Computed values

Mg6In5Ga [Cmmm] by r2SCAN -> spectral width of the hyperbolic regime 0.09 eV, average interband contribution to Im(ε) in the 800–2500 nm range 19